First-principles data

Compound; Functional; Minimum Co-Co internuclear distance [Å]; d_min(Co-Si) [Å]; Minimum Si-Si internuclear distance [Å]
Σ9 (114) twin boundary in B20 CoSi; DFT-r2SCAN; 2.47; 2.16; 2.28